Computed values

formula & space group & functional & r2SCAN electronic dielectric constant \\
\hline
AgZnGaSe$_{3}$ & No. 8 & r2SCAN meta-GGA & 7.51 \\
NbVO5 & P4/nmm & r2SCAN meta-GGA & 5.00 \\
afwillite (Ca$_{3}$Si$_{2}$O$_{6}$(OH)$_{2}$·2H$_{2}$O) & - & r2SCAN meta-GGA & 2.70 \\
Ba$_{2}$Cu$_{2}$HfS$_{5}$ & No. 12 & r2SCAN meta-GGA & 7.22 \\
AgZn$_{2}$AlS$_{4}$ & No. 121 & r2SCAN meta-GGA & 5.40 \\
CsSbCl$_{4}$ & No. 13 & r2SCAN meta-GGA & 3.19 \\
tristrontium magnesium disilicate (Sr$_{3}$MgSi$_{2}$O$_{8}$) & No. 15 & r2SCAN meta-GGA & 3.04 \\
RbNaS2O7 & P-1 & r2SCAN meta-GGA & 2.24 \\
C$_{4}$H$_{6}$O$_{3}$ & No. 14 & r2SCAN meta-GGA & 2.46 \\
Na$_{2}$Ga$_{2}$GeS$_{6}$ & No. 43 & r2SCAN meta-GGA & 4.27 \\
potassium bismuth double tungstate (KBiW$_{2}$O$_{8}$) & No. 15 & r2SCAN meta-GGA & 4.81 \\
LaCuW2O8 & P-1 & r2SCAN meta-GGA & 4.91 \\
BaSr4O5 & R-3m & r2SCAN meta-GGA & 3.62 \\
AgAuO$_{2}$ & No. 14 & r2SCAN meta-GGA & 8.25 \\
RbCuPdSe$_{5}$ & No. 11 & r2SCAN meta-GGA & 8.28 \\
Si2BAs & I-42d & r2SCAN meta-GGA & 11.04 \\
gamma-lithium aluminium oxide & - & r2SCAN meta-GGA & 2.61 \\
K$_{2}$ZrTe$_{3}$ & No. 14 & r2SCAN meta-GGA & 9.03 \\
BiZnO3 & R3 & r2SCAN meta-GGA & 6.44 \\
CsLi$_{2}$Cl$_{3}$ & No. 60 & r2SCAN meta-GGA & 2.48 \\
Sb$_{2}$Se$_{2}$S & No. 166 & r2SCAN meta-GGA & 20.66 \\
Zn2HfO4 & C2/m & r2SCAN meta-GGA & 3.90 \\
Nb3SI3Br4 & P3m1 & r2SCAN meta-GGA & 7.53 \\
ZrNbO4F & Cc & r2SCAN meta-GGA & 4.52 \\